Simulation summary

Task: estimate the harmonic transition-state theory on RPBE//rev-vdW-DF2 result for the elementary step CH2CO* + * → CH2C* + O* on Ru(0001).
Answer: log10 of the forward rate constant in s⁻¹ (200 °C) 2.0, log10 of the forward rate constant in s⁻¹ (300 °C) 3.9, log10 of the forward rate constant in s⁻¹ (400 °C) 5.3, log10 of the backward rate constant in s⁻¹ (300 °C, per site at unit coverages) -4.5 and log10 of the reaction probability per collision from the gas (300 °C) -4.6